Simulation summary

## CoCuAl3 [P3m1], spin-orbit: if heavy
r2SCAN meta-GGA results
electrical resistivity due to phonon scattering at 300 K in the direction of highest conductivity (r²SCAN plus any spin-orbit coupling correction): 5.79 uOhm cm
maximum-to-minimum directional resistivity ratio from r2SCAN with any spin-orbit coupling correction: 1.62
electrical resistivity due to phonon scattering at 77 K in the Ziman approximation, using r2SCAN with any correction for spin-orbit interaction: 0.52 uOhm cm
temperature coefficient of the phonon-limited resistivity at 300 K (r2SCAN, with any spin-orbit correction): 0.414 % per K
electron Drude lifetime τ_D at T = 300 K from r2SCAN, with spin–orbit correction if any: 32.9 fs
Drude plasma frequency calculated with r2SCAN: 4.74 eV

## Be1 Si1 Ti1 [#62], spin-orbit: if heavy
r2SCAN meta-GGA results
electrical resistivity due to phonon scattering at 300 K in the direction of highest conductivity (r²SCAN plus any spin-orbit coupling correction): 17.63 uOhm cm
maximum-to-minimum directional resistivity ratio from r2SCAN with any spin-orbit coupling correction: 1.47
electrical resistivity due to phonon scattering at 77 K in the Ziman approximation, using r2SCAN with any correction for spin-orbit interaction: 1.48 uOhm cm
relative temperature coefficient of the electron-phonon resistivity, d(ln ρ)/dT, at 300 K: 0.445 % per K
electron Drude lifetime τ_D at T = 300 K from r2SCAN, with spin–orbit correction if any: 24.2 fs
unscreened free-carrier plasma energy (r2SCAN meta-GGA, any SOC correction included): 3.00 eV

## Al4 Ni2 Si1 Zr1 [#139], spin-orbit: if heavy
r2SCAN meta-GGA results
electrical resistivity due to phonon scattering at 300 K in the direction of highest conductivity (r²SCAN plus any spin-orbit coupling correction): 13.03 uOhm cm
maximum-to-minimum directional resistivity ratio from r2SCAN with any spin-orbit coupling correction: 2.57
resistivity due to phonon scattering at 77 K, calculated with Ziman's formula: 2.08 uOhm cm
temperature coefficient of the phonon-limited resistivity at 300 K (r2SCAN, with any spin-orbit correction): 0.379 % per K
electron Drude lifetime τ_D at T = 300 K from r2SCAN, with spin–orbit correction if any: 13.2 fs
unscreened free-carrier plasma energy (r2SCAN meta-GGA, any SOC correction included): 4.76 eV

## B8 Mg1 Sc3 [#191], spin-orbit: if heavy
r2SCAN meta-GGA results
electrical resistivity due to phonon scattering at 300 K in the direction of highest conductivity (r²SCAN plus any spin-orbit coupling correction): 9.63 uOhm cm
maximum-to-minimum directional resistivity ratio from r2SCAN with any spin-orbit coupling correction: 1.82
electrical resistivity due to phonon scattering at 77 K in the Ziman approximation, using r2SCAN with any correction for spin-orbit interaction: 0.32 uOhm cm
relative temperature coefficient of the electron-phonon resistivity, d(ln ρ)/dT, at 300 K: 0.553 % per K
electron Drude lifetime τ_D at T = 300 K from r2SCAN, with spin–orbit correction if any: 19.5 fs
unscreened free-carrier plasma energy (r2SCAN meta-GGA, any SOC correction included): 4.70 eV

## Cu1 Ga2 Nb1 [#123], spin-orbit: if heavy
r2SCAN meta-GGA results
electrical resistivity due to phonon scattering at 300 K in the direction of highest conductivity (r²SCAN plus any spin-orbit coupling correction): 7.83 uOhm cm
maximum-to-minimum directional resistivity ratio from r2SCAN with any spin-orbit coupling correction: 1.10
electrical resistivity due to phonon scattering at 77 K in the Ziman approximation, using r2SCAN with any correction for spin-orbit interaction: 1.16 uOhm cm
temperature coefficient of the phonon-limited resistivity at 300 K (r2SCAN, with any spin-orbit correction): 0.368 % per K
electron Drude lifetime τ_D at T = 300 K from r2SCAN, with spin–orbit correction if any: 23.2 fs
unscreened free-carrier plasma energy (r2SCAN meta-GGA, any SOC correction included): 5.04 eV

## Ge1 N1 Ti2 [#194]
r2SCAN meta-GGA results
electrical resistivity due to phonon scattering at 300 K in the direction of highest conductivity (r²SCAN plus any spin-orbit coupling correction): 15.28 uOhm cm

## N2 Sc1 Zr1 [#194], spin-orbit: if heavy
r2SCAN meta-GGA results
electrical resistivity due to phonon scattering at 300 K in the direction of highest conductivity (r²SCAN plus any spin-orbit coupling correction): 21.51 uOhm cm
maximum-to-minimum directional resistivity ratio from r2SCAN with any spin-orbit coupling correction: 1.29
electrical resistivity due to phonon scattering at 77 K in the Ziman approximation, using r2SCAN with any correction for spin-orbit interaction: 1.36 uOhm cm
temperature coefficient of the phonon-limited resistivity at 300 K (r2SCAN, with any spin-orbit correction): 0.482 % per K
electron Drude lifetime τ_D at T = 300 K from r2SCAN, with spin–orbit correction if any: 13.3 fs
unscreened free-carrier plasma energy (r2SCAN meta-GGA, any SOC correction included): 3.82 eV

## C4 Li1 O2 Ti5 [#164], spin-orbit: if heavy
r2SCAN meta-GGA results
electrical resistivity due to phonon scattering at 300 K in the direction of highest conductivity (r²SCAN plus any spin-orbit coupling correction): 10.41 uOhm cm
maximum-to-minimum directional resistivity ratio from r2SCAN with any spin-orbit coupling correction: 84.76
electrical resistivity due to phonon scattering at 77 K in the Ziman approximation, using r2SCAN with any correction for spin-orbit interaction: 0.63 uOhm cm
relative temperature coefficient of the electron-phonon resistivity, d(ln ρ)/dT, at 300 K: 0.529 % per K
electron Drude lifetime τ_D at T = 300 K from r2SCAN, with spin–orbit correction if any: 30.6 fs
unscreened free-carrier plasma energy (r2SCAN meta-GGA, any SOC correction included): 3.21 eV